Task: estimate the HSE06 result for TiNbFe (space group Imma).
Answer: lowest q = 0 optical phonon frequency ν_opt (minus sign if imaginary) 38.25 cm^-1

Q: What does MACE-MPA-0 (machine-learned potential) give for TaW4 (space group I4/m)?
A: The lowest q = 0 optical phonon frequency ν_opt (minus sign if imaginary) is 144.2 cm^-1.

Q: What does HSE06 give for GaRu3Sc2 (space group #65)?
A: The lowest q = 0 optical phonon frequency ν_opt (minus sign if imaginary) is 118.8 cm^-1.

Q: What does r²SCAN give for Zn3CdMgS5 (space group #160) (+2% [1-100] uniaxial strain, lateral dimensions fixed)?
A: The lowest q = 0 optical phonon frequency ν_opt (minus sign if imaginary) is 36.74 cm^-1.